DFT results

formula; symmetry; case; method; remark; calculated E_gap [eV]
Br2GaI; P-1; 8 GPa; DD-r²SCANH; -; 3.7
Sn2SiC3; Imm2; -; HSE06 hybrid DFT; -; 1.9
potassium lanthanum zirconium oxide KLaZr2O6; P4/mmm; -; DD-r²SCANH; -; 5.3
Ag4SnBi; P4/mmm; -; r2SCAN meta-GGA; -; 0.0
F5Fr2NbO; I4mm; -4.5% axial strain along [100] at fixed cross-section; DD-r²SCANH; -; 9.0
ZrTiMo; P3m1; -; DFT-LDA; -; 0.0
Mg-Ti-Ir compound MgTiIr2; Fm-3m; -; HSE06 hybrid DFT; -; 0.5
Pd-Ag-Zn compound Pd2AgZn; Fm-3m; 4 GPa; HSE06 hybrid DFT; -; 0.0
Ti-Fe-Co-Ga compound TiFeCoGa; F-43m; -; HSE06 hybrid DFT; -; 1.0
V-Cr-W compound V4CrW; P2/m; -; HSE12s; -; 0.0
YSbO4; Cmmm; -; Hartree-Fock; -; 11.8
As4CdGaInSn; I-4; -; r2SCAN meta-GGA; -; 0.2
Al4NP3; Amm2; +1.5% biaxial strain in the (001) plane; WC; doubtful: the gap is so narrow that the bands may be crossed or inverted; 0.0
Co-Rh-Au compound CoRh2Au; I-4m2; -; PBEsol+DMFT; -; 0.0
GeHfMgO5; Cmc2_1; -; r²SCAN+D3(BJ)-ATM; -; 4.4
ordered LaP0.25As0.25Sb0.5; P2/m; -0.5% uniaxial deformation along [001]; HSE06 hybrid DFT; -; 0.0